CrN [P-6m2], neutral N vacancy, N-rich | r2SCAN | E<sub>f</sub> 1.27 eV
TiNbN2 [P4/mmm], neutral Ti vacancy, Ti-rich | r2SCAN | E<sub>f</sub> 1.90 eV
LiCr2TiSe6 [P-3m1], neutral Li vacancy, Li-rich | r²SCAN+rVV10 | E<sub>f</sub> 2.41 eV
yttrium bismuth oxide Y<sub>3</sub>BiO<sub>7</sub> [P-1, triclinic], neutral yttrium-site vacancy, 2i site at (0.27, 0.48, 0.39), Y-rich conditions | r2SCAN | E<sub>f</sub> 12.47 eV
pentlandite-type Co<sub>8</sub>RuS<sub>8</sub>, neutral cobalt-site vacancy, cobalt chemical potential at its upper limit | r2SCAN | E<sub>f</sub> 0.61 eV
silver zinc aluminum selenide AgZn<sub>2</sub>AlSe<sub>4</sub> [I-42m, tetragonal], neutral aluminum-site vacancy, aluminum chemical potential at its upper limit | r2SCAN | E<sub>f</sub> 4.79 eV
Fe3C-type Pd<sub>3</sub>Si, neutral silicon-site vacancy, silicon chemical potential at its upper limit | r2SCAN | E<sub>f</sub> 2.90 eV
Bi1 Sb7 Te12 [C2/m, monoclinic], neutral antimony-site vacancy, 4i site at (0.39, 0, 0.19), Sb-rich conditions | r²SCAN+rVV10 | E<sub>f</sub> 0.56 eV
Nb<sub>3</sub>Ga<sub>2</sub> intermetallic [P4/mbm, tetragonal], neutral gallium-site vacancy, gallium chemical potential at its upper limit | r2SCAN | E<sub>f</sub> 3.52 eV
Fe<sub>2</sub>AlB<sub>2</sub> MAB phase, neutral iron-site vacancy, iron chemical potential at its upper limit | r2SCAN | E<sub>f</sub> 1.59 eV
Sc<sub>2</sub>Au<sub>2</sub>Sn intermetallic [P4/mbm, tetragonal], neutral gold-site vacancy, gold chemical potential at its upper limit | r2SCAN (remark: Another defect let the crystal relax to a form that is 11 meV per atom lower, so the crystal is unstable at 0 K, and these numbers are for the undistorted form) | E<sub>f</sub> 1.40 eV
ordered TiGe<sub>0.125</sub>Si<sub>0.875</sub> [P-1, triclinic], neutral germanium-site vacancy, germanium chemical potential at its upper limit | r2SCAN | E<sub>f</sub> 2.47 eV
Ge1 Mg2 N4 Sn1 [Pmn2<sub>1</sub>, orthorhombic], neutral magnesium-site vacancy, magnesium chemical potential at its upper limit | r2SCAN | E<sub>f</sub> 6.94 eV
calcium aluminum carbide CaAl<sub>2</sub>C<sub>2</sub> [P-3m1, trigonal], neutral carbon-site vacancy, carbon chemical potential at its upper limit | r2SCAN | E<sub>f</sub> 2.85 eV
strontium tin sulfide Sr<sub>2</sub>SnS<sub>4</sub> [Ama2, orthorhombic], neutral strontium-site vacancy, 4b lattice site, (x, y, z) = (0.25, 0.19, 0.46), Sr-rich chemical potential limit | r²SCAN+rVV10 | E<sub>f</sub> 6.94 eV
lanthanum copper tin sulfide La<sub>3</sub>CuSnS<sub>7</sub> [P6<sub>3</sub>, hexagonal], neutral lanthanum-site vacancy, lanthanum chemical potential at its upper limit | r2SCAN | E<sub>f</sub> 9.28 eV
SrHfO3 [Pnma], neutral Sr vacancy, Sr-rich | r2SCAN | E<sub>f</sub> 9.84 eV
titanium manganese germanide TiMnGe [P-62m, hexagonal], neutral germanium-site vacancy, 1a position, fractional coordinates 0, 0, 0, germanium-rich environment | r2SCAN | E<sub>f</sub> 1.98 eV
Sc<sub>2</sub>Ni<sub>2</sub>Sn intermetallic [P4/mbm, tetragonal], neutral tin-site vacancy, tin chemical potential at its upper limit | r2SCAN (remark: ends as Ni on Sn's site beside a vacancy of Ni) | E<sub>f</sub> 2.33 eV
Rb3Mn2Cl7 [I4/mmm], neutral Cl vacancy, site 8g at 0 0.5 0.09, Cl-rich | r²SCAN+U+rVV10 | E<sub>f</sub> 4.49 eV
tantalum vanadium carbide Ta<sub>5</sub>VC<sub>6</sub> [C2/m, monoclinic], neutral vanadium-site vacancy, vanadium chemical potential at its upper limit | r2SCAN | E<sub>f</sub> 3.39 eV
La3HfBi5 [P63/mcm], neutral La vacancy, La-rich | r²SCAN+rVV10 | E<sub>f</sub> 3.71 eV
ScPdZn [Cmcm], neutral Pd vacancy, Pd-rich | r2SCAN | E<sub>f</sub> 2.42 eV
Ca3 Ge1 O1 [Pnma, orthorhombic], neutral calcium-site vacancy, under calcium-rich conditions, 8d position at fractional coordinates 0.24, 0.02, 0.74 | r2SCAN | E<sub>f</sub> 1.63 eV